Simulation summary

(111)-oriented polar orthorhombic HfO$_{2}$ (space group Pca2_1) between short-circuited (0001)-oriented ruthenium electrodes, 6 cation planes thick, hcp Ru strained to fit the film, abrupt single-domain model, polarization counted from cubic fluorite, with 1 O added for each outermost cation at its top interface, polarized toward the top interface, at the interface that the polarization points away from; r2SCAN+rVV10 (remark: not checked against measurements); areal density of contacts from the film's O to the electrode's Ru 11.1 per nm²; shortest length of contacts from the film's O to the electrode's Ru 1.98 Å; mean length of contacts from the film's O to the electrode's Ru 2.20 Å; areal density of contacts from the film's Hf to the electrode's Ru 31.2 per nm²; shortest length of contacts from the film's Hf to the electrode's Ru 3.00 Å; mean length of contacts from the film's Hf to the electrode's Ru 3.42 Å